{"compound": "LuIrSi3", "space_group": "No. 107", "method": "r2SCAN meta-GGA", "average volume per atom [Å³/atom]": 16.7}
{"compound": "Au2GeO3", "space_group": "No. 11", "method": "GAM", "near-Fermi-level density of states (DOS, window half-width ≈ 0.4 eV) [states/eV per atom]": 0.143}
{"compound": "BaZnIn", "space_group": "No. 12", "method": "r2SCAN meta-GGA", "average volume per atom [Å³/atom]": 29.5}
{"compound": "5H-BaCrO3", "method": "DFT (PBEsol)", "remark": "not the ground state", "wavenumber of the lowest-lying optical phonon at the Brillouin zone centre (negative if imaginary) [1/cm]": 77.13}
{"compound": "Pb5Se5S", "space_group": "No. 12", "method": "GFN1-xTB (tight binding)", "average volume per atom [Å³/atom]": 26.2}
{"compound": "K3BiAs6Se12", "space_group": "P-3", "system": "+2% uniaxial strain along [1-100]", "method": "DFT (PBEsol)", "remark": "doubtful", "mh* (harmonic average over directions) [m_e]": 1.316}
{"compound": "HfVMo2N4", "space_group": "No. 156", "system": "+1% (0001) biaxial strain", "method": "SevenNet-0 (machine-learned potential)", "average volume per atom [Å³/atom]": 10.4}
{"compound": "ordered MoTe1.75Se0.25", "space_group": "No. 8", "system": "-3.6% (100) biaxial strain", "method": "rev-vdW-DF2", "remark": "doubtful", "conduction-band effective mass [m_e]": 0.41}